Relaxed structures from a DFT study of these cases:
- H2 adsorbed on a full inhibitor layer of butanethiol (bound by BuSH → C4H9S* + H*; 5.1 per nm²) on bare C54-TiSi2(001)
- the reaction C4H9S* + H2 → BuSH + H* at a full inhibitor layer of butanethiol (bound by BuSH → C4H9S* + H*; 5.1 per nm²) on bare C54-TiSi2(001)

They can include metastable forms and reference structures, such as a clean host or a free molecule. Learned potentials proposed many of the starting structures, and made any amorphous part.

A slab (C28H72S7Si64Ti32), relaxed in r2SCAN+rVV10 with the first 48 atoms held:
203
Lattice="12.5473 0 0 -1.763 12.492 0 0 0 30" pbc="T T F"
Si 4.962 0.254 6
Ti 2.242 0.781 6
Si 12.07 1.307 6
Si 9.447 1.816 6
Ti 6.727 2.342 6
Si 4.008 2.869 6
Si 1.384 3.377 6
Ti 11.212 3.904 6
Si 8.493 4.43 6
Si 5.869 4.939 6
Ti 3.15 5.465 6
Si 0.43 5.992 6
Si 10.354 6.5 6
Ti 7.634 7.027 6
Si 4.915 7.553 6
Si 2.292 8.062 6
Ti -0.428 8.588 6
Si 9.4 9.115 6
Si 6.776 9.623 6
Ti 4.057 10.15 6
Si 1.338 10.676 6
Si -1.286 11.184 6
Ti 8.542 11.711 6
Si 5.822 12.238 6
Ti 0 0 8.127
Si 9.828 0.527 8.127
Si 7.204 1.035 8.127
Ti 4.485 1.562 8.127
Si 1.765 2.088 8.127
Si 11.689 2.596 8.127
Ti 8.97 3.123 8.127
Si 6.25 3.65 8.127
Si 3.627 4.158 8.127
Ti 0.907 4.684 8.127
Si 10.735 5.211 8.127
Si 8.112 5.719 8.127
Ti 5.392 6.246 8.127
Si 2.673 6.773 8.127
Si 0.049 7.281 8.127
Ti 9.877 7.808 8.127
Si 7.158 8.334 8.127
Si 4.534 8.842 8.127
Ti 1.814 9.369 8.127
Si -0.905 9.896 8.127
Si 9.019 10.404 8.127
Ti 6.299 10.93 8.127
Si 3.58 11.457 8.127
Si 0.956 11.965 8.127
Si -0.003 3.642 10.245
Si 6.309 7.271 10.218
Ti 3.568 7.803 10.248
Si 0.858 8.319 10.247
Si 5.264 9.854 10.225
Si 7.312 12.016 10.247
Si 3.587 0.51 10.259
Si 0.946 1.037 10.255
Ti 10.769 1.569 10.299
Si 8.037 2.114 10.268
Si 5.452 2.572 10.293
Ti 2.692 3.158 10.313
Si 9.892 4.214 10.263
Ti 7.19 4.683 10.27
Si 4.472 5.184 10.283
Si 1.827 5.721 10.276
Ti -0.864 6.247 10.276
Si 8.906 6.829 10.31
Si 10.778 8.857 10.27
Ti 8.026 9.397 10.347
Si 2.772 10.43 10.314
Ti 0.028 10.914 10.289
Si 9.862 11.392 10.29
Ti 4.555 12.466 10.423
Si 6.559 10.831 12.11
Si 11.462 0.187 12.31
Si 3.193 1.709 12.264
Si 10.237 3.025 12.314
Si -0.388 4.787 12.301
Si 6.597 5.98 12.295
Si 3.888 6.467 12.339
Si 11.162 7.585 12.347
Si 2.706 9.04 12.288
Si -0.368 12.358 12.342
Si 7.713 3.405 12.448
Ti 5.681 8.465 12.393
Si 0.337 9.515 12.422
Ti 2.285 11.723 12.442
Ti 8.56 0.94 12.483
Ti 0.441 2.34 12.462
Ti 4.945 3.782 12.475
Ti 9.424 5.583 12.483
Ti 1.235 6.973 12.469
Si 2.239 4.524 12.552
Si 8.29 8.13 12.592
Ti 10.413 10.116 12.552
Si 5.833 1.215 12.706
H 5.949 5.088 13.493
H 4.662 7.266 13.535
H 7.114 0.967 13.646
H 10.611 6.645 13.568
H 8.801 7.03 13.614
Si 8.251 11.407 13.633
H 5.002 0.242 13.737
H 5.537 2.453 13.675
H 7.13 8.51 13.701
H -0.558 10.111 13.668
S 4.068 10.055 13.724
S 3.342 3.749 14.439
S 8.563 4.359 14.454
S 0.066 1.935 14.735
S 0.681 6.666 14.76
S 9.412 0.581 14.938
S 9.378 9.959 14.905
H 7.277 6.345 15.09
H 11.679 4.135 15.176
H 4.616 5.672 15.176
H 2.917 8.532 15.214
H 5.511 11.985 15.238
H 0.676 9.035 15.288
C 3.516 9.431 15.371
H 10.386 12.069 15.538
C 3.759 5.131 15.582
C 7.72 5.504 15.629
H 2.897 5.803 15.607
H -0.876 8.272 15.628
C 0.209 8.147 15.724
C 11.901 3.253 15.779
H 2.873 10.22 15.774
H 7.041 1.911 15.943
C 6.211 12.465 15.922
H 5.569 9.784 15.966
C 10.31 11.092 16.021
H 10.951 2.853 16.149
H 6.92 4.944 16.122
H 9.596 6.442 16.059
H -1.229 10.673 16.073
H 5.034 8.139 16.189
C 4.715 9.181 16.286
H 1.109 4.204 16.542
C 8.776 5.973 16.618
H 6.59 11.718 16.625
C 7.331 1.135 16.662
C 0.279 3.606 16.932
H 4.924 3.905 16.926
C 4.067 4.588 16.969
H 6.402 0.769 17.117
H 9.208 5.103 17.127
H 7.819 7.827 17.129
H 1.675 7.728 17.235
C 0.61 7.983 17.181
H 9.139 2.124 17.281
H 3.221 3.998 17.333
H 8.631 11.528 17.281
H 0.717 2.695 17.357
C 9.673 11.212 17.391
H 11.634 5.268 17.578
H 5.213 6.303 17.566
C 8.24 6.958 17.648
H 0.075 7.129 17.607
H 0.927 10.065 17.639
C 8.227 1.73 17.743
C 4.387 9.515 17.739
H 12.125 0.714 17.758
H 4.064 10.562 17.789
H 7.236 3.65 17.877
C 4.354 5.732 17.937
H 3.503 6.424 17.927
H -0.709 9.509 17.927
H 9.651 10.235 17.889
C -0.447 4.382 18.023
C 0.342 9.222 18.027
H 10.161 7.863 18.069
H 3.529 8.918 18.068
H 7.42 6.494 18.207
H -1.074 11.967 18.301
C 10.411 12.231 18.254
H 8.546 0.929 18.421
H 11.277 3.771 18.415
H 6.434 9.875 18.363
C 7.537 2.83 18.534
C 9.329 7.407 18.614
H 5.859 8.246 18.704
C 5.562 9.296 18.681
H 1.301 5.412 18.788
H 6.636 2.455 19.026
C 0.482 4.789 19.158
H 9.73 6.557 19.173
H 8.192 3.246 19.303
H 8.956 8.138 19.335
H 5.495 4.616 19.405
C 4.62 5.267 19.361
C 0.661 8.995 19.499
H 10.546 0.121 19.634
H 0.926 3.909 19.631
H 1.704 8.697 19.636
H 5.314 9.597 19.701
C 9.837 12.325 19.661
H 3.768 4.706 19.753
H -0.043 5.356 19.932
H 0.037 8.198 19.909
H 4.798 6.112 20.03
H 0.49 9.896 20.092
H 9.903 11.363 20.176
H 12.131 0.572 20.263
